Computed values

[DFT-r2SCAN] CaYRh2(110) (P4/mmm, tetragonal), 4.8 Å thick: average DOS within approximately ±0.2 eV of the Fermi level = 0.564 states/eV per atom
[DFT-PBEsol] MnRhCoGa (F-43m, cubic): computed energy band gap = 0.00 eV
[DFT-r2SCAN] ordered Ta0.5Nb0.5Ru3 (I4/mmm, tetragonal): a-axis length = 5.479 Å, unit-cell parameter c = 15.47 Å
[MACE-MPA-0 (machine-learned potential)] LaYPd2In4 (Amm2): lowest q = 0 optical phonon frequency ν_opt (minus sign if imaginary) = 59.03 cm⁻¹